First-principles data

Task: estimate the LAK on r2SCAN geometries result for a hydroxyl's O at interstitial H (charge +1) in amorphous InGaZnO4 (remark: such values missed their lab check; a learned potential made the glass; some sites aren't minima in HSE06; some sites include a lasting rearrangement of the glass).
Answer: size of the quadrupole coupling C_Q of ¹⁷O (mean over the 11 sites where it's bonded to 1 In and 2 Zn) 5.44 MHz